La$_2$ZrPt$_3$Ge$_4$ (space group P-4m2) by DFT-r2SCAN -> absorptive part of the interband relative permittivity at 3 eV 11, absorptive part of the interband relative permittivity at 5 eV 9.0
C17H18ClNO (space group P-1) by r2SCAN+rVV10 -> volume per atom 9.3 Å3/atom
Pb(SH)2 (space group Pm) by DFT-r2SCAN -> occupied S 3p band center relative to the valence band maximum -2.46 eV
C26H22Bi2Br6S4 (space group P-1) by r2SCAN+rVV10 -> G-modulus 6.5 GPa, elastic modulus 16.6 GPa, lateral contraction ratio ν 0.27, density 2.78 g/cm³, modulus of hydrostatic compression 10.5 GPa, universal anisotropy index (5G_V/G$_R$ + K$_V$/K$_R$ − 6) 4.5
Li$_3$Sc$_2$NpS$_6$ (space group C2/m) by DFT-r2SCAN -> ΔE$_{hull}$ 26 meV atom⁻¹, cohesive energy 4.87 eV per atom, density 3.89 g/cm³, formation energy per atom including spin-orbit coupling -1.953 eV per atom
Na2USe4 (space group Cmmm, no. 65) by r2SCAN+rVV10 shifted to the HSE06 gap -> refractive index extrapolated to infinite wavelength 2.54, ε$_∞$ 6.44, index of refraction n for 589 nm light 2.68, static electronic birefringence 0.552, birefringence value (Δn) at λ = 589 nm 1.016, direct absorption onset at α = 1 μm⁻¹ 1.60 eV
C$_6$H$_6$N$_4$O$_3$Pb (space group P-1) by r2SCAN+rVV10 -> enthalpy of formation -0.31 eV per atom
ScNiIrZn (space group Pmmm) by DFT-r2SCAN -> 3d-projected electron count per Sc site in the occupied bands 2.0, DOS-weighted average of E − E$_F$ over occupied Sc 3d states -2.99 eV, 3d-projected electron count per Ni site in the occupied bands 8.9, DOS-weighted average of E − E$_F$ over occupied Ni 3d states -1.91 eV, 5d-projected electron count per Ir site in the occupied bands 8.3, DOS-weighted average of E − E$_F$ over occupied Ir 5d states -2.93 eV
NH$_4$FeMo$_2$O$_8$ (space group Pnma) by r2SCAN+U -> energy separation to the next valence band of the same spin 0.00 eV
Sr$_2$PdPt$_3$Sb$_4$ (space group P-4m2) by DFT-r2SCAN -> 5p-projected electron count per Sb site in the occupied bands 3.6, DOS-weighted average of E − E$_F$ over occupied Sb 5p states -3.72 eV
Co2Si (space group Pnma) by r2SCAN + spin-orbit coupling -> magnetocrystalline anisotropy constant 0.36 MJ/m³, anisotropy energy E$_{ani}$ 0.035 meV per magnetic atom, anisotropy field 1.6 T, dimensionless magnetic hardness (κ) 1.19, theoretical (BH)_max 64 kJ/m³, spin magnetisation 0.57 T
MnFeCoGa (space group Pmmm) by DFT-r2SCAN -> orbital-resolved DOS at E$_F$ for Mn 3d (eV⁻¹ per Mn atom) 0.46, orbital-resolved DOS at E$_F$ for Fe 3d (eV⁻¹ per Fe atom) 0.76, orbital-resolved DOS at E$_F$ for Co 3d (eV⁻¹ per Co atom) 0.37, orbital-resolved DOS at E$_F$ for Ga 4s (eV⁻¹ per Ga atom) 0.014, orbital-resolved DOS at E$_F$ for Ga 4p (eV⁻¹ per Ga atom) 0.21